Computed values

Task: estimate the HSE06 result for Hf on the Si site near the interface of HfO2 on Si(001) (0.4 Å into the amorphous HfO2 from interface 2, the lower (001) face of Si against HfO2, at a site bonded to 2 O + 2 Si) (remark: one site in one model; shallow levels aren't counted; includes a wider rearrangement of the stack).
Answer: stable charge with the Fermi level at the VBM of Si 1 e and stable charge with the Fermi level at the CBM of Si 0.00 e

Q: What does r2SCAN give for a near-interface Si vacancy in Si4O5N2/Si(001) (7.7 Å into the Si from interface 1, at a site bonded to 4 Si) (remark: one site in one model; shallow levels aren't counted; a broken-symmetry spin state)?
A: The stable charge with the Fermi level at the VBM of Si is 0.00 e and the stable charge with the Fermi level at the CBM of Si is -1 e.